| formula | case | functional | remark | quadrupole coupling C_Q of ¹⁷O [MHz] | field-gradient asymmetry η |
|---|---|---|---|---|---|
| amorphous InGaZnO4 of low density (5.24 g/cm³) | O atom (bonded to 1 In and 3 Zn; 3.16 Å from the defect) at an O vacancy holding one H (charge +1; as H on metal; the missing O was bonded to 1 In and 2 Zn; nearest metals In at 1.9 Å, Zn at 2.2 Å, Zn at 2.3 Å, Zn at 3.3 Å and In at 4.1 Å) | r2SCAN meta-GGA | such values missed their lab check; a learned potential made the glass; includes a lasting rearrangement of the glass | 2.28 | 0.74 |